DFT results

Formula & System & Theory & Remark & Result \\
\hline
SiO2(101) (α-cristobalite, 4.9 single silanols/nm²) & band of the Si-O stretch of OH bonded to Hf and Si (one mode per cell) at the reacting site after the step O-HfCl3* + tBuOH → O-HfCl2(OtBu)* + HCl (earlier: HfCl4 binds at O-H and loses Cl as HCl), computational cell 1.6 nm² in area & rev-vdW-DF2 & the product may have lower forms & avg. bond length (stretching bonds) 1.683 Å \\
otherwise H-covered Si(110) & band of the Si-H stretch of SiH bonded to Ge and two Si (one mode per cell) at the reacting site after the step SiH2Cl2(g) → SiH2Cl* + Cl* (at two bonded surface atoms (bare Si and bare Ge)), 1.3 nm² cell & r²SCAN+rVV10 & the product may have lower forms & avg. bond length (stretching bonds) 1.494 Å; Cartesian interatomic force constant along the bond 15.9 eV/Å² \\
GaN(10-10), clean surface & band of the antisymmetric C-H stretch of CH3 bonded to Si (the 2nd highest in wavenumber of 3 such; 2 modes per cell) at the reacting site after the step SiMe3(NMe2) → SiMe3* + NMe2*, computational cell 1.0 nm² in area & rev-vdW-DF2 & the product may have lower forms & avg. bond length (stretching bonds) 1.103 Å \\
hydroxylated hexagonal La2O3(0001) with 10.0 × 10¹⁴ OH per cm² & band of the antisymmetric C-H stretch of CH3 bonded to Si (6 modes per cell) at the reacting site after the step O-H* + SiMe3(NMe2) → O-SiMe3* + HNMe2, computational cell 1.2 nm² in area & r²SCAN+rVV10 & one of several forms of this termination; the product may have lower forms & avg. bond length (stretching bonds) 1.096 Å; Cartesian interatomic force constant along the bond 29.7 eV/Å² \\
InAs(110), clean surface & band of the Mo-Cl stretch of Cl bonded to Mo (one mode per cell) at the reacting site after the step MoO2Cl2 → MoO2Cl* + Cl*, computational cell 1.6 nm² in area & r²SCAN+rVV10 & the product may have lower forms & avg. bond length (stretching bonds) 2.239 Å; Cartesian interatomic force constant along the bond 17.2 eV/Å² \\
bare (0001)-oriented Co & band of the Mo-O stretch of O bonded to two Co and Mo (one mode per cell) at the reacting site after the step MoO2Cl2 → MoO2Cl* + Cl*, computational cell 0.8 nm² in area & rev-vdW-DF2 & the product may have lower forms & avg. bond length (stretching bonds) 1.843 Å \\
amorphous InGaZnO4 slab bearing 6.9 OH per square nanometer of surface & band of the O-H stretch of hydrogen-bonded OH bonded to two Zn (one mode per cell) at the reacting site after the step O-H* + AlMe3 → O-AlMe2* + CH4, computational cell 1.2 nm² in area & rev-vdW-DF2 & one small patch, and a learned potential made the glass; the product may have lower forms & avg. bond length (stretching bonds) 0.990 Å \\
Ru(0001), with a quarter layer of O in hcp hollows (2×2) & band of the C-C stretch of CH bonded to two C and Ru (mixed with the bend of CH bonded to two C and two Ru; bend of CH bonded to two C and Ru; the 2nd highest in wavenumber of 3 such; one mode per cell) at the reacting site after the step RuCp2 → C10H9Ru* + H* (RuCp2 dissociates at a C-H bond of a ring), 1.0 nm² cell & rev-vdW-DF2 & the product may have lower forms & avg. bond length (stretching bonds) 1.436 Å \\
amorphous Si3N4 with 4.3 NH2 and 4.3 NH per nm² & band of the Si-N stretch of NH2 bonded to Si (mixed with the motion of the slab's own bonds; the higher in wavenumber of 2 such; 4 modes per cell) at the reacting site before the step N-H* + SiMe3(NMe2) → N-SiMe3* + HNMe2, 1.2 nm² cell & r²SCAN+rVV10 & one small patch, and a learned potential made the glass & avg. bond length (stretching bonds) 1.727 Å; Cartesian interatomic force constant along the bond 20.4 eV/Å²; contribution of the assigned motion to the band 63 % \\
Ge(100)-p(2×2) (clean, buckled dimers) & band of the Mo-O stretch of O bonded to Ge and Mo (one mode per cell) at the reacting site after the step MoO2Cl* → MoO2* + Cl* (earlier: MoO2Cl2 dissociates at its bond to Cl), computational cell 1.3 nm² in area & rev-vdW-DF2 & the product may have lower forms & avg. bond length (stretching bonds) 1.881 Å \\
hydroxyl-terminated α-Al2O3(0001) (15.3 μ-OH/nm²) & band of the antisymmetric C-H stretch of CH3 bonded to O (4 modes per cell) at the reacting site after the step O-H* + SiPh(OMe)3 → O-SiPh(OMe)2* + MeOH, computational cell 1.4 nm² in area & rev-vdW-DF2 & the product may have lower forms & avg. bond length (stretching bonds) 1.103 Å \\
hydroxylated (-111) surface of monoclinic HfO2 with 2.3 terminal OH/nm² and 2.3 bridging OH/nm² & band of the Ta-Cl stretch of Cl bonded to Hf and Ta (mixed with the Ta-Cl stretch of Cl bonded to Ta; one mode per cell) at the reacting site after the step O-H* + TaCl5 → O-TaCl4* + HCl, computational cell 1.3 nm² in area & rev-vdW-DF2 & the product may have lower forms & avg. bond length (stretching bonds) 2.437 Å \\
bare (110)-oriented Mo & band of the symmetric Mo-C stretch of CH3 bonded to three Mo (one mode per cell) at the reacting site after the step NMe2* → NMe* + CH3* (earlier: NMe2 is adsorbed alone), computational cell 1.1 nm² in area & DFT (PBEsol) & the product may have lower forms & avg. bond length (stretching bonds) 2.311 Å \\
bare (111)-oriented Rh & band of the symmetric Rh-O stretch of O bonded to C and three Rh (mixed with the skeletal bend at Rh bonded to O and 9 Rh; one mode per cell) at the reacting site before the step OMe* + H* → MeOH (earlier: MeOH dissociates at a bond to H), computational cell 1.0 nm² in area & rev-vdW-DF2 & - & avg. bond length (stretching bonds) 2.143 Å \\
bare (111)-oriented Al & band of the antisymmetric N-C stretch of CH3 bonded to N (mixed with the rock of CH3 bonded to N; the higher in wavenumber of 2 such; one mode per cell) at the reacting site after the step SiMe3* → SiMe2* + Me* (earlier: SiMe3(NMe2) dissociates at its bond to NMe2), computational cell 1.1 nm² in area & rev-vdW-DF2 & the product may have lower forms & avg. bond length (stretching bonds) 1.482 Å \\
Ir(111), with a quarter layer of O in fcc hollows (2×2) & band of the Ir-C stretch of CH2 bonded to C and Ir (one mode per cell) at the reacting site after the step Ru(EtCp)2 → C14H17Ru* + H* (Ru(EtCp)2 dissociates at a C-H bond of an ethyl's CH3), computational cell 1.0 nm² in area & rev-vdW-DF2 & the product may have lower forms & avg. bond length (stretching bonds) 2.130 Å \\
bare Cu(111) & band of the symmetric Cu-O stretch of O bonded to three Cu (mixed with the antisymmetric Ru-O stretch of O bonded to three Cu and Ru; one mode per cell) at the reacting site after the step RuO4 → RuO3* + O*, 0.9 nm² cell & rev-vdW-DF2 & the product may have lower forms & avg. bond length (stretching bonds) 1.882 Å \\
hydroxylated m-ZrO2(001) surface at a bridging OH coverage of 7.5 nm⁻² & band of the antisymmetric Si-C stretch of CH3 bonded to Si (mixed with the rock of CH3 bonded to Si; one mode per cell) at the reacting site after the step O-H* + SiMe3(NMe2) → O-SiMe3* + HNMe2, computational cell 1.1 nm² in area & r²SCAN+rVV10 & the product may have lower forms & avg. bond length (stretching bonds) 1.867 Å; Cartesian interatomic force constant along the bond 14.8 eV/Å²; contribution of the assigned motion to the band 59 % \\